{"formula": "La4ScN4", "sg": "I4/m, No. 87", "xc": "r²SCAN", "mass per unit volume [g/cm3]": 6.29, "ΔE vs. competing phases [meV per atom]": 142, "cohesive energy E_c [eV/atom]": 5.70, "DOS at the Fermi level [per eV per atom]": 0.39}
{"formula": "Tl2HfTe3", "sg": "P21/m", "xc": "r²SCAN+rVV10", "mass per unit volume [g/cm3]": 8.12, "ΔE vs. competing phases [meV per atom]": 0, "cohesive energy E_c [eV/atom]": 3.81}
{"formula": "UCoAl4", "sg": "P-62m, No. 189", "xc": "r²SCAN", "mass per unit volume [g/cm3]": 6.81, "ΔE vs. competing phases [meV per atom]": 25, "cohesive energy E_c [eV/atom]": 4.44, "DOS at the Fermi level [per eV per atom]": 0.53}
{"formula": "Th2Hg", "sg": "I4/mcm, No. 140", "xc": "r²SCAN", "mass per unit volume [g/cm3]": 12.42, "ΔE vs. competing phases [meV per atom]": -16, "cohesive energy E_c [eV/atom]": 4.32, "DOS at the Fermi level [per eV per atom]": 1.05}
{"formula": "Ni8Rh15VO32", "sg": "Cm, No. 8", "xc": "r²SCAN+U", "mass per unit volume [g/cm3]": 6.97, "ΔE vs. competing phases [meV per atom]": 59}
{"formula": "Dy2PdGe", "sg": "P2_1/m, No. 11", "xc": "r²SCAN", "mass per unit volume [g/cm3]": 9.21, "ΔE vs. competing phases [meV per atom]": 16, "DOS at the Fermi level [per eV per atom]": 0.20}
{"formula": "Nb5S2", "sg": "I4/mmm, No. 139", "xc": "r²SCAN+D4", "mass per unit volume [g/cm3]": 7.28, "ΔE vs. competing phases [meV per atom]": 46, "DOS at the Fermi level [per eV per atom]": 0.68}
{"formula": "BaGaGe", "sg": "P6_3/mmc, No. 194", "xc": "r²SCAN+rVV10", "mass per unit volume [g/cm3]": 5.65, "ΔE vs. competing phases [meV per atom]": -10, "cohesive energy E_c [eV/atom]": 3.77, "DOS at the Fermi level [per eV per atom]": 0.45}
{"formula": "Mg2In2S5", "sg": "P3m1, No. 156", "xc": "r²SCAN+rVV10", "mass per unit volume [g/cm3]": 3.63, "ΔE vs. competing phases [meV per atom]": 106, "cohesive energy E_c [eV/atom]": 3.79}
{"formula": "BiAl31N32", "sg": "P-43m, No. 215", "xc": "r²SCAN", "mass per unit volume [g/cm3]": 3.63, "ΔE vs. competing phases [meV per atom]": 95, "cohesive energy E_c [eV/atom]": 5.66}
{"formula": "Sc2NS", "sg": "R-3m, No. 166", "xc": "r²SCAN", "mass per unit volume [g/cm3]": 3.94, "ΔE vs. competing phases [meV per atom]": 44, "cohesive energy E_c [eV/atom]": 6.06, "DOS at the Fermi level [per eV per atom]": 0.36}
{"formula": "Nb8Os", "sg": "I4/mmm", "xc": "r²SCAN", "mass per unit volume [g/cm3]": 9.87, "ΔE vs. competing phases [meV per atom]": 12, "cohesive energy E_c [eV/atom]": 6.76, "DOS at the Fermi level [per eV per atom]": 0.93}
{"formula": "ThCd3", "sg": "P6_3/mmc, No. 194", "xc": "r²SCAN", "mass per unit volume [g/cm3]": 9.51, "ΔE vs. competing phases [meV per atom]": 3, "cohesive energy E_c [eV/atom]": 2.47, "DOS at the Fermi level [per eV per atom]": 0.46}
{"formula": "Sm3Co2Ge3", "sg": "Cmcm, No. 63", "xc": "r²SCAN", "mass per unit volume [g/cm3]": 8.12, "ΔE vs. competing phases [meV per atom]": 45, "DOS at the Fermi level [per eV per atom]": 0.33}
{"formula": "La3Cu28NbO48", "sg": "P1, No. 1", "xc": "r²SCAN+U", "mass per unit volume [g/cm3]": 6.57, "ΔE vs. competing phases [meV per atom]": 130}
{"formula": "CaTi3O7", "sg": "Pnma, No. 62", "xc": "r²SCAN", "mass per unit volume [g/cm3]": 3.37, "ΔE vs. competing phases [meV per atom]": 92, "cohesive energy E_c [eV/atom]": 6.57}
{"formula": "Zr27AsTe26", "sg": "P-6m2, No. 187", "xc": "r²SCAN", "mass per unit volume [g/cm3]": 7.46, "ΔE vs. competing phases [meV per atom]": 4, "cohesive energy E_c [eV/atom]": 5.04, "DOS at the Fermi level [per eV per atom]": 0.13}
{"formula": "Ti2GeO6", "sg": "P42/mnm", "xc": "r²SCAN", "mass per unit volume [g/cm3]": 4.85, "ΔE vs. competing phases [meV per atom]": 34, "cohesive energy E_c [eV/atom]": 6.16}
{"formula": "Sc3Ni4Si4", "sg": "Immm", "xc": "r²SCAN", "mass per unit volume [g/cm3]": 5.16, "ΔE vs. competing phases [meV per atom]": -1, "cohesive energy E_c [eV/atom]": 5.35, "DOS at the Fermi level [per eV per atom]": 0.43}
{"formula": "K2Ca2Si2O7", "sg": "C2/m, No. 12", "xc": "r²SCAN+rVV10", "mass per unit volume [g/cm3]": 2.90, "ΔE vs. competing phases [meV per atom]": -1, "cohesive energy E_c [eV/atom]": 5.78}
{"formula": "TbAlSi2O7", "sg": "P2_1/c, No. 14", "xc": "r²SCAN+rVV10", "mass per unit volume [g/cm3]": 5.00, "ΔE vs. competing phases [meV per atom]": -9}
{"formula": "LiSc3Se4", "sg": "I4/mmm", "xc": "r²SCAN+rVV10", "mass per unit volume [g/cm3]": 4.76, "ΔE vs. competing phases [meV per atom]": 6, "cohesive energy E_c [eV/atom]": 4.99, "DOS at the Fermi level [per eV per atom]": 0.42}
{"formula": "KCuSe", "sg": "P63/mmc", "xc": "r²SCAN+rVV10", "mass per unit volume [g/cm3]": 4.27, "ΔE vs. competing phases [meV per atom]": 11, "cohesive energy E_c [eV/atom]": 3.39}
{"formula": "LiCa2FeN2", "sg": "P42/mnm", "xc": "r²SCAN", "mass per unit volume [g/cm3]": 3.01, "ΔE vs. competing phases [meV per atom]": 1, "cohesive energy E_c [eV/atom]": 4.09}
{"formula": "Y32AlN32", "sg": "P-43m, No. 215", "case": "spin polarisation off", "xc": "r²SCAN", "mass per unit volume [g/cm3]": 5.80, "cohesive energy E_c [eV/atom]": 6.31, "DOS at the Fermi level [per eV per atom]": 0.107}
{"formula": "ZrNb2C2", "sg": "Immm, No. 71", "xc": "r²SCAN", "mass per unit volume [g/cm3]": 7.06, "ΔE vs. competing phases [meV per atom]": 14, "cohesive energy E_c [eV/atom]": 7.50, "DOS at the Fermi level [per eV per atom]": 0.29}
{"formula": "Ag2ZrF7", "sg": "P21/c", "xc": "r²SCAN+rVV10", "mass per unit volume [g/cm3]": 5.79, "ΔE vs. competing phases [meV per atom]": 31, "cohesive energy E_c [eV/atom]": 4.53}
{"formula": "Gd2ZrO5", "sg": "Pnma, No. 62", "xc": "r²SCAN", "mass per unit volume [g/cm3]": 6.82, "ΔE vs. competing phases [meV per atom]": 54, "cohesive energy E_c [eV/atom]": 7.20}
{"formula": "MgHg2CdSe4", "sg": "I-42m, No. 121", "xc": "r²SCAN+rVV10", "mass per unit volume [g/cm3]": 6.32, "ΔE vs. competing phases [meV per atom]": 27, "cohesive energy E_c [eV/atom]": 2.57}
{"formula": "Ti3SiC", "sg": "Cmcm, No. 63", "xc": "r²SCAN", "mass per unit volume [g/cm3]": 4.51, "ΔE vs. competing phases [meV per atom]": 8, "cohesive energy E_c [eV/atom]": 6.13, "DOS at the Fermi level [per eV per atom]": 0.61}
{"formula": "Zn3Al2Te6", "sg": "C2, No. 5", "xc": "r²SCAN+rVV10", "mass per unit volume [g/cm3]": 5.18, "ΔE vs. competing phases [meV per atom]": 10, "cohesive energy E_c [eV/atom]": 3.02}
{"formula": "Zn4BeS5", "sg": "I-4m2", "xc": "r²SCAN+rVV10", "mass per unit volume [g/cm3]": 3.91, "ΔE vs. competing phases [meV per atom]": 21, "cohesive energy E_c [eV/atom]": 3.61}